1. alpha-Al2O3 (space group #167), aluminum vacancy, q = +2, S = 3/2, approximately C1 symmetry: r2SCAN on HSE06 geometries (remark: a lower, rearranged state exists; the state is in doubt) total aluminum spin population -0.04 electrons, total oxygen spin population 3.04 electrons